{"compound": "gas-phase ligand exchange SiH3N(CH3)2 + SiH(CH3)3 → SiH4 + Si(CH3)3(N(CH3)2)", "method": "ωB97X-D3(BJ)", "length of the reacting Si–N bond in the first reactant [Å]": 1.72, "Mayer bond order in reactant 1 of the Si–N bond involved in the reaction": 1.11, "Si partial charge in the first reactant (Hirshfeld scheme) [e]": 0.34, "length of the reacting Si–H bond in the second reactant [Å]": 1.49, "MBO(Si–H) for the reacting bond in the second reactant": 0.94, "Hirshfeld (stockholder) charge of silicon in the second reactant [e]": 0.36}
{"compound": "SiH3SiHSiH3 adsorbed at 0.7 iPr-DAD nm⁻² precoverage on the Si-terminated CoSi2(111) surface", "system": "1.49 nm² cell, iPr-dad: 1,4-diisopropyl-1,4-diazabutadiene", "method": "RPBE//rev-vdW-DF2", "remark": "the same calculation in rev-vdW-DF2 missed its lab check on clean surfaces; a pose with a barely broken bond is lower; an adsorbed state may be short-lived; a bond is so stretched that an adsorbate may be little more than its pieces; the clean surface was searched harder than the layer; the clean surface's cell may differ in width", "coverage-induced change in adsorption energy from the clean surface (positive if weaker) [eV]": 0.42}
{"compound": "nickel monoaluminide", "space_group": "Pm-3m", "system": "Ta randomly substituted for Al, 11.8 per 100 lattice sites, i.e. 24% of the Al sublattice, ferromagnetic initialization, static lattice, directionally averaged", "method": "r2SCAN + Kubo-Greenwood on PBEsol geometries", "remark": "this functional tends to overestimate metals' moments", "residual resistivity ρ_↑ of the spin channel parallel to the initial magnetic moments [μΩ·cm]": 220, "spin-resolved residual resistivity for spin opposite to the starting magnetization [μΩ·cm]": 210}
{"compound": "vacancy on the Si site near the SiO2-on-4H-SiC(1-100) interface", "system": "3-C, 1-O bonded site in 4H-SiC, 0.2 Å from interface 2", "method": "DFT-HSE06", "remark": "one site in one model; the defect moves or rebonds away from this site; this method missed its lab check", "(+2/+1) charge transition level above the VBM of 4H-SiC [eV]": 1.08, "E_C − ε(+2/+1) of 4H-SiC [eV]": 2.05, "+2/+1 trap level above the valence band edge of amorphous SiO2 [eV]": 3.58, "conduction band minimum of amorphous SiO2 minus the (+2/+1) charge transition level [eV]": 3.89, "(+1/0) charge transition level above the VBM of 4H-SiC [eV]": 1.74, "E_C − ε(+1/0) of 4H-SiC [eV]": 1.40}
{"compound": "amorphous Si3N4 bearing fluorine and NH in a rearranged geometry", "system": "one impact of a neutral 50 eV Ar atom, incident at 75° from the normal, on a line that passes 0.80 Å from H 0.7 Å above the top and 1.53 Å from N at the top, slab at 0 K, at the moment of the greatest force on the projectile", "method": "PBEsol on r2SCAN geometries", "remark": "not checked against measurements; one trajectory, not a mean; a learned potential made the glass", "relative potential energy (reference: substrate at rest, projectile far from the surface) [eV]": 12.34}
{"compound": "3C-SiC", "space_group": "F-43m", "system": "Mn on Si's site, net spin 4 μB at charge -1 and 5 μB at charge -2", "method": "DFT-HSE06", "remark": "such values missed their lab check", "structural relaxation energy of the q = -1 state from the atomic positions of the q = -2 state [eV]": 0.34, "Huang–Rhys factor in charge state -1, starting from the geometry of charge state -2": 5.0, "ħΩ (charge -1, -1/-2 configuration coordinate) [meV]": 59, "structural relaxation energy of the q = -2 state from the atomic positions of the q = -1 state [eV]": 0.36, "Huang–Rhys factor in charge state -2, starting from the geometry of charge state -1": 5.2, "ħΩ (charge -2, -1/-2 configuration coordinate) [meV]": 62}
{"compound": "amorphous In-Ga-Zn oxide (In:Ga:Zn = 2:1:1)", "system": "Ga atom (with a share of the trapped electrons; neighbours O at 1.88, 2.01, 2.02 and 2.04 Å; nearest metal Ga at 2.64 Å; 1.94 Å from the defect) at an O vacancy with one H 2.1 Å away (charge -1; as H on metal; the missing O was bonded to 2 Ga and 1 Zn; the metals nearest to the vacant site are Ga at 1.6 Å, Zn at 1.9 Å, Ga at 1.9 Å, Ga at 2.7 Å and Zn at 3.4 Å)", "method": "HSE06 ΔSCF on r2SCAN geometries", "remark": "not checked against measurements; a learned potential made the glass; it may ionize in a larger cell; metals trap two of the electrons, and in HSE06 such forms are almost never as stable as charge +1; without the cell's charged background, about 0.2 eV higher per unit of positive charge", "ΔBE(Ga 2p) relative to the Ga mean in the defect-free film [eV]": -0.29}
{"compound": "antimonselite (antimony(III) selenide)", "system": "barium replacing antimony, 4c site, 6-fold coordinated by selenium, average site–Se distance 2.95 Å", "method": "DFT-HSE06", "remark": "not checked against measurements", "charge-state transition level (+/−) referenced to the VBM [eV]": 0.36, "charge-state transition level (+/−) under the CBM [eV]": 1.08}